Simulation summary

We ran ωB97M-V//r²SCAN+rVV10 on the etch step (*Si)3SiH + H2(g) → (*Si)2SiH2 + *SiH (H2 breaking the Si-Si back bond) on Si(111), with one H on each top Si atom (1.15 nm² cell) (remark: r2SCAN+rVV10 missed its lab check on barriers) and found that its activation barrier (from the adsorbed state) is 3.06 eV, its transition-state energy (relative to the separated reactants) is 3.04 eV and its reverse barrier is 2.32 eV.
We ran r²SCAN + T-matrix and Boltzmann transport on the point defect W(i) in carbon in No. 227 (neutral charge state) (remark: this method missed its lab check) and found that its lattice thermal conductivity at 300 K (1e17 defects/cm³) is 2290 W/(m K), its lattice thermal conductivity at 300 K (1e18 defects/cm³) is 2060 W/(m K), its lattice thermal conductivity at 300 K (1e19 defects/cm³) is 1230 W/(m K) and its lattice thermal conductivity at 300 K (1e20 defects/cm³) is 336 W/(m K).